Computed values

(CN)_Te in free-standing monolayer 2H-MoTe₂ / r²SCAN+rVV10 (remark: not checked against measurements) / formation energy when neutral (from graphite, N2 gas and solid Te): 2.33 eV
5L-MoS₂ in the AbA/BcB/AbA/BaB/AbA stacking configuration, stacking written from the bottom layer up, anion sites capitalized / optB86b-vdW (remark: not checked against measurements) / avg. ESP at layer 2 atoms minus avg. ESP at layer 1 atoms (bottom-up numbering): -48.6 mV / avg. ESP at layer 3 atoms minus avg. ESP at layer 2 atoms (bottom-up numbering): 56.3 mV / avg. ESP at layer 4 atoms minus avg. ESP at layer 3 atoms (bottom-up numbering): -0.3 mV / avg. ESP at layer 5 atoms minus avg. ESP at layer 4 atoms (bottom-up numbering): -7.6 mV
GaAs (space group F-43m) doped with 6.9×10²⁰ cm⁻³ Sn occupying 3.12% of the Ga sublattice, without spin-orbit coupling, periodic arrangement of neutral dopant atoms, undoped bulk r2SCAN cell dimensions / HSE06 on r²SCAN geometries (remark: not checked against measurements; the sampled k-points may miss some valleys) / Fermi level relative to the conduction band minimum: 0.699 eV
amorphous In-Ga-Zn oxide (In:Ga:Zn = 2:1:3), In atom (bonded to 5 O; to 6 O without the defect; 2.39 Å from the defect) at an O vacancy (charge 0; the missing O was bonded to 2 In and 2 Zn; nearest metals Zn at 1.6 Å, In at 1.7 Å, In at 2.4 Å, Zn at 2.4 Å and Zn at 3.7 Å) / r²SCAN (remark: not checked against measurements; a learned potential made the glass; with the core hole its sign may differ) / In 1s BE shift (initial state only) vs. mean In BE of the defect-free film: 0.06 eV / In 1s binding energy shift in the initial-state approximation, relative to the same atom without the defect: -0.01 eV
La-substituted m-phase Hf₀.₅Zr₀.₅O₂ (P21/c) with a La cation fraction of 6.25% and a compensating O-vacancy fraction of 1.56%, lattice-matched to the polar phase's (001) plane under 0% biaxial strain, own minimum-energy orientation, cation disorder from a single Hf₁₅Zr₁₅La₂O₆₃ SQS / r²SCAN+rVV10 (remark: not checked against measurements) / energy above the polar Pca2_1 film: -8.3 meV per formula unit
bixbyite diindium trioxide, oxygen self-interstitial, charge +1, spin 1/2, about C1 symmetry, nucleus: In with 6 O at 2.13 to 2.25 Å, 4.85 Å from the atom with the most spin / DD-PBE0 on HSE06 geometries (remark: the isotropic part lacks core polarization) / isotropic hyperfine coupling constant a_iso for ¹¹⁵In: -4.03 MHz / ¹¹⁵In dipolar hyperfine coupling T (A∥ = A_iso + 2T): 0.55 MHz
dried amorphous SiO₂ surface exposing strained Si sites (free OH density 1.4 nm⁻²), full inhibitor layer of aniline (bound by aniline → C6H6N* + H*, opening a bond of the surface), 1.45 nm² periodic slab, molecular surface concentration 1.4 nm⁻² / ωB97M-V//r²SCAN+rVV10 (remark: r2SCAN+rVV10 missed its lab check on layers' densities and losses; one more molecule would fit; one patch of a glass that a learned potential made; sensitive to the site; the layer with a gap isn't in its best packing; the slab has a lower form) / reaction energy of putting back the most weakly held molecule: -3.00 eV
monoclinic HfO2 (P21/c), Na on Hf's site, net spin 1 μB at charge -2 and 0 μB at charge -3 / r²SCAN (remark: one charge is never the lowest (negative U); the host also self-traps holes; such energies were too low in their lab check) / Franck-Condon photoionization energy for hole release from charge -2: 2.12 eV
the gas-phase dissociative ionization e⁻ + PhNO2 → Ph + NO2⁺ + 2 e⁻, parent molecule: nitrobenzene / r²SCAN-D4//ωB97X-D3(BJ) / reaction threshold energy from thermochemistry at 0 K: 12.50 eV
otherwise clean GaSb(110) surface, reaction CH3* → CH3(g) (desorption of a radical) at a surface Ga atom, one Sb neighbor left uncapped, A_cell = 1.58 nm² / r²SCAN+rVV10 (remark: not checked against measurements) / E_des: 1.50 eV
elemental silicon, copper interstitial, charge +1, atom: Si with 4 Si at 2.35 to 2.40 Å and 1 Cu at 2.41 Å, 2.4 Å from the defect / PBEsol ΔSCF on r²SCAN geometries (remark: such values missed their lab check; one k-point can split like atoms by about 0.3 eV; the frozen core may make Si's shifts 10 to 20% too large) / binding-energy shift of the Si 2p photoemission peak from its position in the defect-free material: 0.47 eV
BH2F adsorbed on Mo(321) / rev-vdW-DF2 / ΔE_ZPE upon adsorption: 0 eV / net Bader charge of the adsorbate: -0.77 e / ΔΦ upon adsorption (1 adsorbate per 1.11 nm²): 0.06 eV / wavenumber of the stiffest harmonic adsorbate mode: 1657 1/cm
amorphous Al2O3 with 7.2 OH per nm², reaction O-H* + AlMe2(OiPr) → O-AlMe(OiPr)* + CH4 (AlMe2(OiPr) = isopropoxodimethylaluminium), 1.11 nm² cell / ωB97M-V//r²SCAN+rVV10 (remark: r2SCAN+rVV10 missed its lab check on barriers; one patch of a glass that a learned potential made; the slab has a lower form) / ETS relative to the separated reactants: -1.73 eV
anatase cell of 8 TiO₂ units with 1 Al and 1 V occupying Ti positions, lowest-energy arrangement identified, zero stress, space group P-42m, ideal anatase cell setting with a ≤ b / DFT-LDA (remark: not checked against measurements) / lattice parameter a: 3.705 Å / unit cell parameter b: 3.705 Å / lattice constant c: 9.430 Å / volume per formula unit: 32.37 Å³
polar orthorhombic (Pca21) HfO2 with La on 6.25% of the cation sites, Y on 6.25% of the cation sites and compensating vacancies on 3.12% of the O sites, stress-free, one quasi-random Hf28La2Y2O62 cell / HSE (remark: not checked against measurements) / lattice parameter a: 5.253 Å / b-axis lattice parameter: 5.101 Å / c: 5.143 Å
Cl substitution for Ni at the Σ11 (113)[1-10] symmetric tilt GB in fluorite NiSi₂, solute concentration at the boundary of 1 atom/0.72 nm² / GGA-PBEsol (remark: not checked against measurements) / Δ(2γ_int) per solute atom in the Rice-Wang model, solute at its most stable site on either fracture surface (negative = embrittling): -3.09 eV